DFT results

When the point defect Sb(Sn) in SnCSi6 [R3m, #160] (1 of 4 replaced) is calculated with GGA-PBEsol, the substitution energy is 0.2 eV.
When Mg substituting for Ga in GaP [P3m1] (1 in 18) is calculated with GGA-PBE (remark: doubtful), the substitution energy is 0.6 eV.
When the point defect Ga(Cd) in CdZn2O3 [P3m1, #156] (1 of 4 replaced) is calculated with MACE-MPA-0 (machine-learned potential), the substitution energy is -2.0 eV.
When the point defect B(Si) in ordered Ge1.5Si1.5N4 [P-6, #174] (1 of 6 replaced) is calculated with LDA, the substitution energy is 2.9 eV.
We ran PBE+D3(BJ) on the point defect Mo(W) in NbWSe4 [P-6m2, #187] (1 of 4 replaced) and found that its substitution energy is -0.4 eV.
When the point defect As(Ge) in ordered Ge0.25Si0.75 [Fmm2, #42] (1 of 8 replaced) is calculated with MACE-MPA-0 (machine-learned potential), the substitution energy is 0.1 eV.
When Hf substituting for Sc in ScTaMo4 [F-43m] (1 in 4) is calculated with SCAN (remark: doubtful: it includes the strain energy of another functional's geometry), the substitution energy is -0.3 eV.
We ran SevenNet-0 (machine-learned potential) on the point defect Al(Ge) (site 1 of 2) in HfZrGe2O8 [I-4m2, #119] (1 of 6 replaced) and found that its substitution energy is -1.4 eV.
When the point defect C(N) in willemite-II silicon nitride [I-43d, #220] (1 of 16 replaced) is calculated with LDA (remark: doubtful: it includes the strain energy of another functional's geometry), the substitution energy is 4.3 eV.
We ran GGA-PBEsol on the point defect Al(Ga) in zinc-blende gallium arsenide (1 of 16 replaced) (remark: doubtful) and found that its substitution energy is -0.2 eV.
We ran optB88-vdW on vanadium at the silicon position (site 6 of 6) in Si6CGe5 [P3m1, #156] (1 of 18 replaced) (remark: doubtful: it includes the strain energy of another functional's geometry) and found that its substitution energy is 2.3 eV.
When the point defect Se(S) (next to 3 Mo) in TiMoS4 [P-6m2, #187] (1 of 16 replaced) is calculated with PBE+D3(BJ), the substitution energy is 0.4 eV.